With ωB97M-V/C-PCM//B3LYP-D4, we obtain for the aqueous cleavage of the Si-Sb bond of SiF3-SbH2 (a cluster model of antimony-doped silicon) by F⁻ (3 further explicit waters, etchant at 1 mol/L, associative path) (remark: this method missed its lab check; the change with temperature is unreliable; rough, as its top isn't a saddle) a log10 k (Eyring, per bond, k in s⁻¹, 80 °C, 1 M etchant) of 5.0. Calculations on the etch step (*Si)3SiBr + H2O(g) + H2O(g) → (*Si)3Si(OH) + HBr(g) + H2O(g) (H2O replacing Br, with a second H2O as the proton's relay) on Si(111), with one Br on each top Si atom (1.15 nm² cell) with r2SCAN+rVV10 yield a Δμ per cell along the outward normal (final minus initial surface, any gaseous product removed) of 0.03 e Å. Calculations on gallium zinc oxide (amorphous, 1 Ga per 2 Zn) (defect-free) with HSE06 ΔSCF on r2SCAN geometries (remark: such values missed their lab check; a learned potential made the glass) yield a Δ⟨BE(O 1s) − BE(Zn 2p)⟩ vs crystalline ZnO, max over 7 quenched samples of -0.07 eV and a 1σ variation of the shift in mean ΔBE(O 1s − Zn 2p) across 7 quenched models of 0.09 eV. Calculations on the etch step *Ga + *NH2 + HI(g) → *Ga-I + NH3(g) (HI turning NH2 into NH3) on GaN(0001), with NH2 on three in four of the top Ga atoms and NH3 on the rest (1.05 nm² cell) with r2SCAN+rVV10 (remark: the polar slab has an unscreened field; the saddle covers only a later part of the step; the saddle may be that of another motion) yield a ΔE<sub>ZPE</sub> for the forward barrier, taken from the beginning of the path of 0.03 eV and a zero-point energy correction to the transition-state energy, relative to the separated reactants of 0.24 eV. Calculations on F on O's site next to N on O's site in cubic Y2O3 in Ia-3 (charge -1, spin 1/2, about C1 symmetry, nucleus: Y with 6 O at 2.28 to 2.34 Å, 3.84 Å from the atom with the most spin) with PBEsol on HSE06 geometries (remark: this charge is never the stable one) yield an atomic spin population (Voronoi partitioning) of 0.115 electrons. With DD-RSH-CAM, we obtain for Pd substituting for Zr (PdZr) in ordered Hf<sub>0.5</sub>Zr<sub>0.5</sub>O<sub>2</sub> in P2<sub>1</sub> (an ordered alloy) (remark: less sure for a partly filled d or f shell) a trap level E<sub>t</sub> − E<sub>v</sub> (-2/-3) of 4.60 eV, a trap depth E<sub>c</sub> − E<sub>t</sub> (-2/-3) of 2.12 eV, a trap level E<sub>t</sub> − E<sub>v</sub> (-3/-4) of 5.32 eV and a trap depth E<sub>c</sub> − E<sub>t</sub> (-3/-4) of 1.40 eV. Calculations on the reaction O-SiH(NMe2)2* + tBuOH → O-SiH(NMe2)(OtBu)* + HNMe2 (co-reactant's ligand exchange; following O-H* + SiH(NMe2)3 → O-SiH(NMe2)2* + HNMe2; the grafted Si is bonded to one O of the surface) on α-cristobalite SiO<sub>2</sub>(101) surface with 4.9 single silanol groups/nm² (1.63 nm² cell) with rev-vdW-DF2//r2SCAN+rVV10 (remark: r2SCAN+rVV10 missed its lab check on barriers; a higher saddle may lie on the way) yield a barrier height ΔE‡ referenced to the adsorbed reactant state of 1.11 eV, a transition-state energy relative to the separated reactants of 0.28 eV, a reverse activation energy relative to the adsorbed products of 1.02 eV and an overall energy barrier including desorption (largest rise from any state to a subsequent one) of 1.11 eV. Calculations on the etch step H(g) → H (on the site's own Ge), with the surface's Ge-Si and Ge-Cl parted, and Si-Cl formed (the first reaction of H• near the Ge-Si back bond of (*Si)GeCl3; once the site has reacted with 2 Cl2) on Si<sub>0.5</sub>Ge<sub>0.5</sub>(100)-(2×1) slab with every dimer atom bonded to a single Cl (at a site where one Ge atom starts bonded to Cl at 2.17, Cl at 2.17, Cl at 2.17, Si at 2.52 Å, 1.22 nm² cell) with HSE06-D3(BJ)//r2SCAN+rVV10 (remark: not checked against measurements; includes the strain of a crowded layer; one random arrangement of the alloy; the path was followed in a higher electronic state) yield an energy change from the separated reactants to the product of -1.60 eV. Calculations on the Ti-H pair (Ti<sub>Al</sub>–H<sub>i</sub>) in wurtzite AlN in P6<sub>3</sub>mc (net spin 0 μB at charge +2 and 1 μB at charge +1, in a metastable form at charge +1) with r2SCAN (remark: one charge is never the lowest (negative U); the pair isn't bound at some charges; such values missed their lab check) yield a FWHM at 0 K of the luminescence from electron capture by a centre of charge +2 of 0.57 eV and a luminescence band width at 0 K for capture of a hole by the defect with charge +1 of 0.57 eV. Calculations on an O atom (bonded to 1 In, 1 Ga and 1 Zn; 2.97 Å from the defect) at an O vacancy with one H 2.8 Å away (charge -1; as H on metal; the missing O was bonded to 2 Ga and 2 Zn; the metals nearest to the vacant site are Ga at 1.5 Å, Ga at 1.6 Å, Zn at 2.5 Å, Zn at 2.8 Å and Ga at 3.6 Å) in amorphous InGaZnO4 of low density (5.24 g/cm³) with HSE06 on r2SCAN geometries (remark: such values missed their lab check; a learned potential made the glass; metals trap two of the electrons, and in HSE06 such forms are almost never as stable as charge +1) yield a ¹⁷O C_Q of 4.73 MHz. Calculations on S on O's site next to Sn on Hf's site in monoclinic HfO2 in P21/c (charge +2, on the O site with 3 Hf at 2.04 to 2.14 Å, atom: S with 1 O at 1.72 Å and 4 Hf at 2.48 to 3.30 Å, part of the defect) with PBEsol ΔSCF on r2SCAN geometries (remark: such values missed their lab check, which had only other elements) yield a S 2p core-level shift with respect to S_O in the 0 charge state of 2.90 eV. Calculations on an Al atom (bonded to 3 C, and to O of the surface) of intact adsorbed AlMe3 on bare (101) surface of anatase TiO<sub>2</sub> (coverage 0.86 per nm²) with PBEsol ΔSCF on r2SCAN+rVV10 geometries (remark: its lab check passed, but had no case like this; its calibration, in a metal, may not carry over) yield a BE(Al 2p3/2) relative to E<sub>vac</sub> of the surface prior to adsorption (single-line experimental calibration) of 77.69 eV. With r2SCAN, we obtain for an O atom (neighbours Zn at 2.00 Å (which has 4 O), Zn at 2.08 Å (6 O), In at 2.11 Å (5 O), In at 2.16 Å (5 O); 2.46 Å from the defect) at an O vacancy (charge +2; the missing O was bonded to 2 In and 1 Zn; nearest metals In at 2.3 Å, Zn at 2.6 Å, Zn at 2.8 Å, In at 2.9 Å and Zn at 3.2 Å) in amorphous indium gallium zinc oxide with an atomic ratio of In:Ga:Zn = 2:1:2 (remark: not checked against measurements; a learned potential made the glass; without the cell's charged background, about 0.2 eV higher per unit of positive charge; with the core hole its sign may differ) an initial-state ΔBE(O 1s) vs. the O mean in the defect-free film of 0.38 eV and a defect-induced initial-state shift in the O 1s binding energy of the same atom of 0.54 eV. Calculations on ruthenium replacing one titanium atom 1.0 Å below the silicon-terminated (021) face of C49-TiSi<sub>2</sub> (axes a < c < b) with rev-vdW-DF2 (remark: this method missed its lab check on pure metals; the real surface would probably be partly covered by its own adatoms) yield a formation energy of substitutional Ru on the Ti site (referenced to the elemental solids) of 0.51 eV and an energy of the impurity at this site relative to the same kind of site 4.5 Å deep (negative means more stable here) of -1.28 eV. With RPBE//rev-vdW-DF2, we obtain for CH<sub>3</sub>N(CH<sub>2</sub>)CH<sub>2</sub>_ads → CH<sub>3</sub>N(CH)CH<sub>2</sub>_ads + H_ads on aluminum-terminated Ni<sub>2</sub>Al<sub>3</sub>(10-11) (remark: not checked against measurements) a reaction energy with each species adsorbed separately of 0.40 eV. Calculations on O at interstitial positions of the Σ5 (310)[001] symmetric tilt grain boundary in fcc Cu (one O atom per 0.20 nm² of boundary, pulled along its normal at 0 K with the lateral lattice held, 40-site bicrystal 3.6 Å across at its narrowest with boundaries 12 Å apart) with r2SCAN (remark: not checked against measurements; the boundary with O gave way in part first, so it may depend much on the loading steps) yield a change in ideal tensile strength (ITS) with respect to the undoped grain boundary of -30.8 %. With harmonic transition-state theory on RPBE//rev-vdW-DF2, we obtain for the decomposition of SiH<sub>3</sub>N(CH<sub>3</sub>)<sub>2</sub>* to SiH<sub>2</sub>N(CH<sub>3</sub>)<sub>2</sub>* + H* over silicon-terminated Mo<sub>3</sub>Si(110) with preadsorbed molybdenum (17.7 atoms/nm²) (1.35 nm² cell) (remark: the saddle is mainly another motion than the bond's breaking; may be too fast, as any rise to the separated fragments isn't counted) a common logarithm of the reaction probability per molecule striking the surface from the gas at 300 °C of 0.0. With LDA on r2SCAN+rVV10 geometries, we obtain for a slab model of the monoclinic ZrO<sub>2</sub> (001) surface (P21/c, free-standing, 6 cation layers) (2×1 cell, bare, doped with 1 Al for Zr and 1 F for O per 54 Å² cell, dopants in the outermost cation layer) (remark: the same calculation in r2SCAN+rVV10 missed its lab check) a segregation energy relative to the film center (negative = favorable) of -1.511 eV per Al. With r2SCAN-D4/SMD//B3LYP-D4, we obtain for OH⁻-induced cleavage of the Si-C bond of SiF<sub>3</sub>-CH<sub>2</sub>Cl in water (cluster model of an as-deposited or plasma-treated low-k film) (3 further explicit waters, etchant at 1 mol/L, associative path) (remark: this method missed its lab check) a maximum Gibbs energy rise from the reactants or any minimum to a later transition state at 25 °C of 111.6 kJ mol⁻¹ and a log10 k (Eyring, per bond, k in s⁻¹, 25 °C, 1 M etchant) of -6.8. Calculations on a surface Zr atom (bonded to 6 O, and to F of the adsorbate; 1.5 Å below the adsorbate-free surface's top heavy atom; one of 2 alike) beside intact adsorbed SiF4 on hydroxyl-covered monoclinic ZrO<sub>2</sub>(-111) with a bridging OH density of 4.5 × 10¹⁴ cm⁻² (coverage 0.75 per nm²) with r2SCAN+rVV10 (remark: a bond of the surface opens) yield a d<sub>min</sub>(Zr–O) of 2.03 Å, a maximum bond distance r<sub>max</sub>(Zr–O) of 2.29 Å and a substrate–adsorbate bond distance d(Zr–F) of 2.38 Å. With RPBE, we obtain for grain-boundary C in bcc W, S3 (112)[1-10] symmetric tilt boundary (one solute atom per 0.74 nm²) (remark: the same calculation in r2SCAN missed its lab check) a segregation energy from interstitial solution in bulk tungsten to the energetically most favourable site (negative if bound) of -1.56 eV. With r2SCAN, we obtain for Mo migration by the vacancy mechanism in IrSi in Pnma (on Ir's site, paired with a vacancy of Ir, axes b < a < c) a Bader charge of Mo in the lowest-energy configuration of 0.61 e, a m_Mo, lowest-energy state of 0.75 Bohr magnetons, a ΔV<sub>rel</sub> (ground state) of -2.1 Å^3, a minimum Mo-Si distance in the ground state of 2.46 Å and a minimum Mo-Ir distance in the ground state of 2.74 Å. With HSE06, we obtain for an interstitial Ni atom (Ni<sub>i</sub>) in α-Al<sub>2</sub>O<sub>3</sub> in R-3c (charge +1, spin 1/2, about Ci symmetry, nucleus: O with 4 Al at 1.87 to 2.04 Å and 1 Ni at 2.13 Å, 2.13 Å from the atom with the most spin, mean of 2 alike) a ¹⁷O hyperfine coupling (A<sub>xx</sub> + A<sub>yy</sub> + A<sub>zz</sub>)/3 of 6.42 MHz, an anisotropic ¹⁷O hyperfine coupling constant b (A∥ = a + 2b) of -0.73 MHz, a ¹⁷O quadrupole coupling constant of 1.90 MHz, a η<sub>EFG</sub> of 0.72, an atomic spin population (Voronoi partitioning) of -0.006 electrons and a net s-electron spin within the atom's projector augmented-wave sphere of -0.001 electrons. Calculations on an isolated 0.46 nm thick (10-10) slab of Al<sub>3</sub>Ir in P6<sub>3</sub>/mmc (4 atomic layers, both faces Al-terminated, 300 K, current along [0001]) with PBEsol + non-self-consistent spin-orbit coupling on rescaled r2SCAN geometries (remark: not checked against measurements; partly reconstructed from the ideal cut) yield a ballistic electrical conductance per unit width with a rigid -0.2 eV shift of the Fermi level of 2.58 G₀/nm, a ballistic electrical conductance per unit width with a rigid -0.1 eV shift of the Fermi level of 2.66 G₀/nm, a ballistic electrical conductance per unit width with a rigid +0.1 eV shift of the Fermi level of 3.25 G₀/nm and a ballistic electrical conductance per unit width with a rigid +0.2 eV shift of the Fermi level of 3.04 G₀/nm. With HSE06, we obtain for Si on As's site next to a vacancy of As in zinc-blende GaAs in F-43m (charge +1, spin 1/2, about Cs symmetry, nucleus: Ga with 4 As at 2.45 to 2.47 Å, 4.02 Å from the atom with the most spin, mean of 2 alike) (remark: this charge is never the stable one; the isotropic part lacks core polarization) a gallium-69 contact hyperfine constant of 53.5 MHz and an axial hyperfine coupling constant b of ⁶⁹Ga (with A∥ = a + 2b) of 4.18 MHz. With HSE06 ΔSCF on r2SCAN+rVV10 geometries, we obtain for a C atom (in C4H12N2Sb; bonded to 3 H and N; one of 4 alike) of the adsorbed product of the step N-H* + Sb(NMe2)3 → N-Sb(NMe2)2* + HNMe2 on β-Si3N4(0001) with 6.0 NH2 and 6.0 NH per nm² (coverage 0.67 per nm²) (remark: not checked against measurements; the product may have lower forms; less sure, as electrons probably drifted into a level that the hole pulls down) a core-level C 1s binding-energy shift (relative to C bonded to 3 H and N in gaseous Sb(NMe2)3) of -1.20 eV. With LAK on r2SCAN geometries, we obtain for an O atom (bonded to 3 In and 1 Zn at 1.98 to 2.37 Å) in amorphous In-Ga-Zn oxide (In:Ga:Zn = 4:1:1) (defect-free, quenched sample 5) (remark: such values missed their lab check; a learned potential made the glass) a ¹⁷O C_Q of 1.23 MHz. Calculations on EtSH adsorbed on fluorinated hexagonal La2O3(0001), with 15.0 F per nm² (coverage 0.83 per nm², intact) with r2SCAN+rVV10 (remark: not checked against measurements; one of several forms of this termination; the surface is metastable, as it has a lower form) yield an adsorption energy, negative when adsorption is favourable of -0.72 eV. With harmonic transition-state theory on optB88-vdW//rev-vdW-DF2, we obtain for the dissociation of adsorbed SiH<sub>2</sub>I<sub>2</sub> into adsorbed SiH<sub>2</sub>I and adsorbed I on the Si-terminated (111) surface of NiSi<sub>2</sub> precovered with 6.1 I per nm² (1.15 nm² cell) (remark: the same calculation in rev-vdW-DF2 missed its lab check on clean surfaces' barriers) a log10(k<sub>f</sub>/s⁻¹) at 200 °C of 3.2, a log10(k<sub>f</sub>/s⁻¹) at 300 °C of 4.8, a log10(k<sub>f</sub>/s⁻¹) at 400 °C of 5.9, a log10 of the reverse reaction rate per site in s⁻¹ at unit coverages and 300 °C of 6.8 and a log10 γ (reaction probability per gas-phase collision with the surface, no blocking by the layer, 300 °C) of -6.5. With r2SCAN on r2SCAN+rVV10 geometries, we obtain for the reaction Si-N + H2 → Si-H + H-N of one molecule with one Si-N bond in hydrogenated amorphous SiCN with 21 atomic percent hydrogen (simulated as Si<sub>46</sub>N<sub>32</sub>C<sub>26</sub>H<sub>28</sub>) (at one 1.74 Å bond picked as typical, with the attacked Si bonded to 2 N and 2 C, and the leaving N to 3 Si at angles of 90° and 129° to the bond) (remark: the same calculation in r2SCAN+rVV10 missed its lab check on reaction energies; the glass is a bond-switching model; other bonds change too; this glass's gap and easiest reactions may be those of defects; the attacked bond doesn't fully break) a reaction energy ΔE referenced to the isolated molecule and the bare glass, negative if favorable of 1.69 eV. Calculations on the reaction IrCp(CO)2* → Ir(cyclo[CCHCHCHCH])(CO)2* + H* on Ir(111) precovered with 3.7 NH per nm² (1.61 nm² cell) with rev-vdW-DF2 (remark: this method missed its lab check on clean surfaces' barriers; an adsorbate's ring lies on the surface, and has nearly left its metal; the layer has a lower arrangement that the search missed; the layer rearranges into a higher form than its reference, and a lower one may exist; the search may have missed a lower arrangement of the layer) yield a reaction barrier measured from the adsorbed reactant of 0.87 eV. With r2SCAN+rVV10, we obtain for a slab model of the monoclinic HfO<sub>2</sub> (001) surface (P21/c, free-standing, 6 cation layers) (2×1 cell, bare, doped with 1 Nb for Hf and 1 N for O per 53 Å² cell, dopants in the middle layers) (remark: not checked against measurements) a solution energy of niobium for host + monoclinic NbON → Nb-doped host + monoclinic HfO<sub>2</sub> of 0.564 eV per Nb and an abs. change in face-to-face E<sub>vac</sub> offset (doped vs. undoped) of 0.14 eV.